The (11-20) surface plane of YbPt2B (ytterbium platinum boride) in No. 180 (d_slab = 6.2 Å) was studied in v2-sregTM (remark: doubtful), where its density of states within about 0.2 eV of the Fermi energy equals 0.307 states/eV per atom.
Zr incorporated on the Ti sublattice (12-fold site) in Ti2As (titanium arsenide) in No. 157 (1/18 substitution) was studied in DFT-HSE06, where its density of states within about 0.4 eV of the Fermi energy equals 0.653 states/eV per atom.
Neutral Se on the Te site (site 1 of 3) in Ga8Te3SeS4 in No. 1 (32-atom cell, μ_i = μ_i(pure element)) was studied in GAM (remark: doubtful: it includes the strain energy of another functional's geometry), where its ΔE_f equals -0.69 eV.
Within HSE12, the (0001) surface of MgAg3Zn3 in P63/m (9.0 Å film) is found to have a WF of 4.47 eV.
Within PET-OMAD-S (machine-learned potential), the (101) surface plane of Hf-V-Ga compound HfV2Ga4 in No. 139 (d_slab = 12.0 Å) is found to have a surface formation energy of 1.54 J/m2.
Within DFT-HSE06, a neutral Xe interstitial in RbCdGeAs2 in No. 2 (40-atom cell, μ_i = μ_i(pure element)) (remark: doubtful: it includes the strain energy of another functional's geometry) is found to have a ΔE_f of 2.88 eV.
The (100) surface of HfZrZn4 in Immm (4.3 Å film) was studied in DFT-PBEsol, where its WF equals 4.33 eV.
Within DFT-PBEsol, a neutral Mo self-interstitial in W3MoS2Se6 in No. 187 (36-atom host supercell) (remark: doubtful) is found to have a net spin magnetization integrated over the cell of 0.000 Bohr magnetons.
Within TM, Ba incorporated on the Sr sublattice (8-fold site) in β-Sr2SiO4 (1/8 substitution) (remark: doubtful: it includes the strain energy of another functional's geometry) is found to have an energy of substitution of 0.41 eV.
TiGeO4 in No. 12 was studied in r2SCAN+D3(BJ), where its computed band gap equals 3.21 eV.
The (100) surface plane of Ba-Pd-Ga compound BaPd2Ga in No. 59 (d_slab = 8.7 Å) was studied in r2SCAN+SOC, where its surface formation energy equals 0.89 J/m2.
Within DFT-r2SCAN, WMo3CrC5 (tungsten molybdenum chromium carbide) in No. 38 is found to have an a of 2.791 Å, a b lattice parameter of 2.879 Å and a c of 24.81 Å.